Calculated properties

* Cs3KBr4 (Pm-3m): PET-OMAD-S (machine-learned potential) ΔEf -1.86 eV/atom
* Mo₃Cr (Fm3̄m): LAK ΔEf 0.21 eV/atom
* RhNiTi2 (P4/mmm): DFT-PBEsol ΔEf -0.56 eV/atom
* Li₂CN₂ (I4/mmm): PET-MAD-S 1.6 (machine-learned potential) ΔEf -0.82 eV/atom
* D019 AlTi₃: DFT (LDA) ΔEf -0.30 eV/atom; vs experiment: formation enthalpy -23.5 kcal/mol (298 K)
* ZrHf₂CN₂ (P3̄m1): DFT-PBEsol ΔEf -1.64 eV/atom
* RhCu (P3m1): DFT-r2SCAN ΔEf 0.06 eV/atom
* YTlSe₂ (I4/mcm): DFT-PBEsol ΔEf -1.13 eV/atom
* InTi₂N MAX phase: PW91 (remark: doubtful: it includes the strain energy of another functional's geometry) ΔEf -1.22 eV/atom
* TaCoCuAl (P4mm): MACE-MPA-0 (machine-learned potential) ΔEf -0.27 eV/atom
* CuAuInSb (P3m1): DFT-r2SCAN ΔEf -0.13 eV/atom
* In₃PAsSb (Imm2): TPSS (remark: doubtful: it includes the strain energy of another functional's geometry) ΔEf -0.12 eV/atom
* TiY₃N₄ (Pm3̄m): DFT-PBE ΔEf -1.56 eV/atom
* Al₂RuTa (I4̄m2): SevenNet-0 (machine-learned potential) ΔEf -0.48 eV/atom
* In₂NP (R3m): PET-OMAD-S (machine-learned potential) ΔEf 0.06 eV/atom
* SnPb₂SSe₂ (I4mm): DFT-r2SCAN ΔEf -0.58 eV/atom